Simulation summary

Crystal	Symmetry	System	Method	Remark	Result
near-interface O interstitial in HfO2/Si(001)	-	0.5 Å into the amorphous HfO2 from interface 1, the upper (001) face of Si against HfO2, bonded to 1 Hf + 2 Si at charge 0, bonded to 1 Hf + 1 Si at charge -2	HISS	one site in one model; one charge is only metastable; includes a wider rearrangement of the stack; its rebonding leaves an atom further out short of a bond; not converged with the cell's size; the same calculation in HSE06 missed its lab check	transition level above valence band of Si (-1/-2) -0.44 eV
Ni diffusion along the (11-24)[1-100] symmetric tilt grain boundary in hcp Ru	-	-	RPBE	the same calculation in r2SCAN missed its lab check	segregation energy from its most stable site in bulk Ru (negative if bound) -0.34 eV
Sb adatom at a close-packed V(110) step	-	-	transition-state theory on PBEsol	the same calculation in r2SCAN+rVV10 missed its lab check on barriers	rate per path of hopping along the step's foot (25 °C) 110000 s⁻¹; rate per path of hopping along the step's foot (100 °C) 3.3e+06 s⁻¹; rate per path of hopping along the step's foot (250 °C) 1.6e+08 s⁻¹; rate per path of hopping along the step's foot (400 °C) 1.3e+09 s⁻¹
wurtzite-structure GaN containing 12.5 at.% beryllium and 12.5 at.% germanium relative to total cations	-	stress-free, one quasi-random Ga36Be6Ge6N48 cell, single domain	DFT-LDA	not checked against measurements	elastic constant C11 370 GPa; elastic constant C12 132 GPa; elastic constant C13 96 GPa; elastic constant C33 402 GPa; elastic constant C44 99 GPa
deprotonation of [Co(C5H7O2)(H2O)4]²⁺ in water to give [Co(C5H7O2)(OH)(H2O)3]⁺ and H⁺	-	ligand, in any protonation state: acetylacetonate	PBE0-D3(BJ)/SMD//B3LYP-D4 with 12 explicit outer waters	the same calculation in ωB97M-V/SMD missed its lab check; the method's mean absolute error on like measurements is 2.2 log units	pKa at 25 °C 6.1
I-terminated Si(100)-(2×1) (one I per dimer atom)	-	etch step (*Si)2(*SiI)SiI + H2O(g) → (*Si)2(*SiI)Si(OH) + HI(g) (H2O replacing I), 1.18 nm² cell	r2SCAN+rVV10	includes the strain of a crowded layer; so low a frequency is only rough	lower bound on the transition state's imaginary frequency 96 cm-1
fluorine-terminated m-HfO2(001) with a bridging F density of 7.6 nm⁻²	-	surface O atom (bonded to 2 Hf, and to C of the adsorbate; 0.1 Å below the adsorbate-free surface's top heavy atom) beside intact adsorbed hexafluoroacetylacetone (enol), coverage 0.95 per nm²	r2SCAN on r2SCAN+rVV10 geometries	one of several forms of this termination; the surface is metastable, as it has a lower form; at best metastable, as a reacted form is lower	Bader charge of O (ground state) -1.20 e; Bader charge of O (with the core hole, counting its charge) -0.72 e
unsupported (101) nanosheet comprising 3 cationic layers of t-Hf0.5Zr0.5O2 (P42/nmc)	-	indexed on a 3.6 × 3.6 × 5.2 Å cell, Hf and Zr in alternate planes, with 4 × (O replaced by 2 F) on each face per 45 Å² cell	LDA on r2SCAN+rVV10 geometries	not checked against measurements; it may have no barrier to the lower form; only metastable	surface energy (mean of both faces, relative to the crystal and free HF and H2O at 0 K) -0.85 J/m2; energy relative to the bulk monoclinic (P21/c) phase and free HF and H2O at 0 K -315.7 meV per cation; magnitude of the difference between its faces' vacuum levels 0.05 eV
wurtzite AlN	P63mc	Ru on Al's site, charge 0, spin 1/2, about C1 symmetry, nucleus: Ru with 4 N at 2.01 to 2.10 Å, part of the defect and with the most spin	HSE06 hybrid DFT	not checked against measurements	quadrupole coupling eQVzz/h of ¹⁰¹Ru -132 MHz; field-gradient asymmetry η 0.70
ALD surface step Si2H6* + Cl* → SiH3SiH2* + HCl* on Rh(211) with 5.6 nm⁻² of preadsorbed Cl	-	1.07 nm² cell	rev-vdW-DF2	not checked against measurements; an adsorbed state may be short-lived; only a state on top of the layer, and a chemisorbed one may have been missed; it may split as it lands; a bond is so stretched that an adsorbate may be little more than its pieces	reaction energy (each species adsorbed separately) -1.51 eV
reaction of Si(NHSiH3)2(OH)-NHSiH3 (cluster model of silicon nitride) with HO2⁻ in water that cleaves the Si-N bond of the cluster while leaving the O-O bond of HO2⁻ intact	-	3 further explicit waters, etchant at 1 mol/L, associative path	ωB97M-V/C-PCM//B3LYP-D4	this method missed its lab check	Gibbs energy of the reactant complex relative to the separated reactants (25 °C) -12.9 kJ/mol; Gibbs energy of the first transition state relative to the separated reactants (Si-O forms, 25 °C) 28.9 kJ/mol; Gibbs energy of the first intermediate relative to the separated reactants (adduct, 25 °C) 12.2 kJ/mol; Gibbs energy of the second transition state relative to the separated reactants (H transfer, 25 °C) 46.3 kJ/mol; Gibbs energy of the second intermediate relative to the separated reactants (adduct, 25 °C) 36.1 kJ/mol; Gibbs energy of the third intermediate relative to the separated reactants (adduct, 25 °C) 36.1 kJ/mol
thermal ALD of Ni on Ni(111) from Ni(EtCp)2, then CH3CH2I, then H2	-	doses: 10 Pa for 2 s then 100 Pa for 10 s then 100 Pa for 10 s, with 5 s purges	a mean-field microkinetic model on optB88-vdW//rev-vdW-DF2 (worse than guessing on published processes)	this model missed its lab check; the model has no sink for the precursor's carbon, so any that stays limits growth; no growth of Ni; that may be false, as this functional puts deposition too far uphill	net Ni growth per cycle (400 °C) 0.00 atoms/nm²
amorphous SiO2 on amorphous InGaZnO4 (model 2)	-	Si atom (bonded to 3 O at 1.59 Å and 1 Cl at 2.12 Å; bonded to the added Cl; 1.8 Å into the amorphous SiO2 from the interface) at an O vacancy with added Cl (charge +1; 0.4 Å into the amorphous SiO2 from the interface) in a stack	HSE06 hybrid DFT	one small model of the interface; includes a wider rearrangement of the stack	intrinsic-atomic-orbital (IAO) charge of Si (ground state) 1.71 e
hydroxylated α-Al2O3(0001), with 15.3 bridging OH per nm²	-	band of the antisymmetric Al-O stretch of O bonded to three Al (one mode per cell) at the reacting site after the step O-SiMe3* + Al2Me6 → O-Al2Me5* + SiMe4 (earlier: SiMe3(NMe2) binds at O-H and loses NMe2 as HNMe2), 1.4 nm² cell	DFT (PBEsol)	such values missed their lab check in r2SCAN+rVV10; the product may have lower forms	harmonic wavenumber 765 cm-1
pristine MgO(100)	-	band of the antisymmetric deformation of CH3 bonded to N (mixed with the antisymmetric deformation of CH3 bonded to Si; 4 modes per cell) at the reacting site after the step SiMe3(NMe2) → SiMe3* + NMe2*, 1.4 nm² cell	rev-vdW-DF2	not checked against measurements; the product may have lower forms	infrared intensity (per cell, field normal to the surface) 3.3 km/mol
F⁻-mediated splitting of Hf(OH)3-OHf(OH)3 (HfO2 model cluster) at its Hf–O bond under aqueous conditions	-	2 further explicit waters, etchant at 1 mol/L, a path on which the metal first binds the new group	ωB97M-V/SMD//B3LYP-D4	this method missed its lab check; the change with temperature is unreliable; the metal has fewer neighbors than in many solids, so may react far more easily than its film; the metal may hold too few waters; ωB97M-V's barriers on metals are below measured ones; forms with a further bridge, which can be much lower, were left out	Gibbs energy barrier at 80 °C (largest rise from the reactants or any minimum reached first) 57.5 kJ/mol; log10 of the Eyring rate per bond in s⁻¹ (80 °C, 1 mol/L of etchant) 4.4
zirconium(III) nitride	Fm-3m	under a constant hydrostatic pressure of 8 GPa, in tension along [111], other stresses relaxed, stress and strain counted from the hydrostatic state	DFT (PBEsol)	-	true tensile stress (at 1% tensile strain) 3.35 GPa; true tensile stress (at 2.5% tensile strain) 8.43 GPa; true tensile stress (at 5% tensile strain) 16.8 GPa; true tensile stress (at 7.5% tensile strain) 25.4 GPa; true tensile stress (at 10% tensile strain) 33.9 GPa; true tensile stress (at 12.5% tensile strain) 42.2 GPa
α-cristobalite SiO2(101) with 4.9 single silanols per nm²	-	band of the bend of OH bonded to Si (mixed with the Si-O stretch of OH bonded to Si; motion of the slab's own bonds; one mode per cell) at the reacting site before the step O-H* + Si(nPr)Cl3 → O-Si(nPr)Cl2* + HCl, 1.6 nm² cell	DFT (PBEsol)	such values missed their lab check in r2SCAN+rVV10	harmonic wavenumber 991 cm-1
hafnon (hafnium(IV) silicate)	-	defect pair of an aluminum atom occupying a silicon lattice site and an oxygen monovacancy, charge 0, spin 1/2, about Cs symmetry, nucleus: Al with 3 O at 1.72 Å, part of the defect and with the most spin	DD-PBE0 on HSE06 geometries	the isotropic part lacks core polarization	isotropic ²⁷Al hyperfine coupling a 320 MHz; axial ²⁷Al hyperfine coupling b (A∥ = a + 2b) 26.7 MHz
adsorbed MoOCl4 on Mo(321) with preadsorbed CO at 7.2 per nm²	-	1.11 nm² cell	r2SCAN+rVV10//rev-vdW-DF2	the same calculation in rev-vdW-DF2 missed its lab check on clean surfaces; the layer rearranges into a higher form than its reference, and a lower one may exist; it may split as it lands	adsorption energy (negative if bound) -4.86 eV; change in adsorption energy from the clean surface (positive if weaker) 2.73 eV
cubic Y2O3	Ia-3	F on O's site next to Zr on Y's site, charge -1, spin 1/2, on the Y site with 6 O at a mean 2.28 Å, about C1 symmetry, nucleus: F with 3 Y at 2.27 to 2.38 Å, part of the defect, 2.31 Å from the atom with the most spin	HSE06 hybrid DFT	in a test radical the isotropic part was over 25% off the all-electron value	principal ¹⁹F hyperfine value (smallest in size) 7.61 MHz; principal ¹⁹F hyperfine value (middle in size) 10.0 MHz; principal ¹⁹F hyperfine value (largest in size) 14.9 MHz; core-polarization part of the isotropic ¹⁹F hyperfine coupling -1.13 MHz
Al4Sb3As	P-43m	interstitial hydrogen, an ordered alloy	G0W0 from r2SCAN + r2SCAN+rVV10 relaxation energies	a lower state may be missing; spin-orbit coupling matters here, and is left out; not converged with the cell's size; not checked against measurements	transition level above valence band (+1/-1) 0.68 eV
reaction H2O2* → 2 OH* on Ir(111) precovered with 1.9 hfac per nm²	-	1.61 nm² cell, hfac: hexafluoroacetylacetonate	optB88-vdW//rev-vdW-DF2	the same calculation in rev-vdW-DF2 missed its lab check on clean surfaces' barriers; the layer rearranges into a higher form than its reference, and a lower one may exist; the saddle has no imaginary mode on a rigid slab; the saddle is mainly another motion than the bond's breaking	reverse activation barrier from the separately adsorbed products 2.26 eV
beta-trisilicon tetranitride	-	defect pair of a nitrogen monovacancy and interstitial hydrogen, on the N site with 3 Si neighbours at a mean 1.73 Å, net spin 0 μB at charge 0 and 1 μB at charge -1, in a metastable form at charge -1	HISS + one-dimensional multiphonon theory with HSE06 coupling	one charge is never the lowest (negative U); such values missed their lab check badly, and real capture can be far faster	direct multiphonon capture cross-section at 300 K (electron capture at charge 0) 2.8e-16 cm²
non-crystalline Ga2O3	-	O atom (neighbours Ga at 1.82 Å (which has 4 O), Ga at 1.83 Å (4 O), Ga at 2.18 Å (5 O); 2.43 Å from the defect) at an O vacancy (charge +2; the missing O was bonded to 3 Ga; nearest metals Ga at 1.9 Å, Ga at 2.1 Å, Ga at 2.4 Å, Ga at 3.5 Å and Ga at 3.5 Å)	LAK on r2SCAN geometries	such values missed their lab check; a learned potential made the glass	quadrupole coupling C_Q of ¹⁷O 6.51 MHz; field-gradient asymmetry η 0.08
the reaction CH2N* → CH2* + N* on Al-terminated NiAl(100)	-	-	rev-vdW-DF2	not checked against measurements	reaction energy (each species adsorbed separately) -1.05 eV
amorphous In-Zn oxide (In:Zn = 5:1)	-	O atom (neighbours In at 2.10 Å (which has 6 O), In at 2.19 Å (5 O), In at 2.21 Å (5 O), In at 2.27 Å (6 O)), defect-free, quenched sample 7, 1 eV broadening, energy scale calibrated to ZnO's measured peak	LAK with a full core hole on r2SCAN geometries	not checked against measurements; a learned potential made the glass	peak cross-section of the O K-edge absorption (1st of 4 peaks) 1.03 Mb; peak cross-section of the O K-edge absorption (2nd of 4 peaks) 0.55 Mb; peak cross-section of the O K-edge absorption (3rd of 4 peaks) 0.76 Mb; peak cross-section of the O K-edge absorption (4th of 4 peaks) 0.51 Mb
AlSb	F-43m	interstitial H at the Sb core of the 30° Shockley partial, Burgers vector 1/6⟨112⟩, line along ⟨110⟩, glide plane (111), core structure: glide set, with its core atoms paired along the line, one defect per 17.5 Å of line	r2SCAN meta-GGA	this method missed its lab check in Si; the core shifts or is rebuilt, so it depends on the defects' spacing; includes the potential of a charged line, which depends on the cell	binding energy to the dislocation (positive if they attract, Fermi level 0.14 eV above the valence band) 0.23 eV; binding energy to the dislocation (positive if they attract, Fermi level 0.78 eV above the valence band) 0.91 eV
silicon carbodiimide nitride	Aea2	interstitial copper	r2SCAN meta-GGA	the spin is unsure; a lower state may be missing	unpaired electrons (charge +2) 1; unpaired electrons (charge +1) 0.0; unpaired electrons (charge -1) 0.0; unpaired electrons (charge -2) 1; unpaired electrons (charge -3) 0.0; local moment on the Cu atom (charge +2, in its PAW sphere) 0.51 μB
amorphous mixed oxide of indium, gallium and zinc in the atomic proportions 2:1:3	-	Zn atom (bonded to 4 O at 1.90 to 2.03 Å), defect-free, quenched sample 5	r2SCAN meta-GGA	such values missed their lab check; a learned potential made the glass	quadrupole coupling C_Q of ⁶⁷Zn 12.4 MHz; field-gradient asymmetry η 0.88
ruthenium monosilicide	Pm-3m	in shear on (001) along [100], other stresses relaxed	DFT (PBEsol)	-	true shear stress (at 1.4% shear strain) 1.10 GPa; true shear stress (at 3.5% shear strain) 3.00 GPa; true shear stress (at 7% shear strain) 6.69 GPa; true shear stress (at 10.5% shear strain) 10.6 GPa
In-Ga-O in the amorphous phase (In:Ga at. ratio 1:5)	-	In atom (bonded to 7 O; to 6 O without the defect; 3.41 Å from the defect) at an O vacancy with two H 3.9 and 4.1 Å away (charge 0; as two H on metals; the missing O was bonded to 3 Ga; the metals nearest to the vacant site are Ga at 2.1 Å, Ga at 2.1 Å, Ga at 2.8 Å, Ga at 2.9 Å and Ga at 2.9 Å)	r2SCAN meta-GGA	such values missed their lab check, which had only other elements; a learned potential made the glass; includes a lasting rearrangement of the glass; the sign means little, as η is near 1	quadrupole coupling C_Q of ¹¹⁵In 183 MHz; field-gradient asymmetry η 0.97